Calculated properties

[hybrid DFT (HSE06)] PbO (Pnma): calculated band gap E_g = 2.55 eV; vs experimental value: PbO (α-PbO litharge, tetragonal, P4/nmm): band gap 1.92 eV
[r²SCAN+rVV10] ThSb2 (P4/nmm): calculated band gap E_g = 0.00 eV